r2SCAN gives an O atom (bonded to 2 In and 2 Zn; 3.24 Å from the defect) at interstitial H (charge -1; as H on metal; nearest metals Zn at 1.7 Å, Ga at 1.9 Å, In at 3.0 Å, In at 3.3 Å and Zn at 3.4 Å) in amorphous InGaZnO4 (remark: such values missed their lab check; a learned potential made the glass; usually not the lowest form at this charge) a NQCC C_Q for ¹⁷O of -2.41 MHz and a quadrupolar asymmetry parameter η_Q of 0.34.